PtTiO4 in I41md / HSE06 / calculated energy gap: 2.33 eV
TcIrSi3 in Pna21 / r2SCAN / calculated energy gap: 0.44 eV
YScMg2B2 in P-4m2 / r2SCAN / calculated energy gap: 0.00 eV
KAl2GeAs in P21/c / HSE06 / calculated energy gap: 0.98 eV
MgAl2Se4 in I-4 / r2SCAN+rVV10 / calculated energy gap: 3.34 eV
Cr2ZrVO6 in P-31c / HSE06 / calculated energy gap: 2.31 eV
Fe2Ni3Pt3 in Im-3m / r2SCAN / calculated energy gap: 0.00 eV
V2F5 in C2/c / HSE06 / calculated energy gap: 1.67 eV